## δ-platinum dibismuthide (100), 11.2 Å film
GGA-PBEsol results
γ_surf: 1.09 J/m2

## Sc3BC3 (110) [P4/mmm], 11.7 Å film
GGA-PBEsol results
γ_surf: 1.32 J/m2

## Ti4MoN4 [I4/m], (100) surface, 13.2 Å film
HSE results
remark: doubtful: it includes the strain energy of another functional's geometry
γ_surf: 2.44 J/m2

## CoPtNi3 (11-20) [R3m], 6.4 Å film
PET-OMat-S (machine-learned potential) results
γ_surf: 2.26 J/m2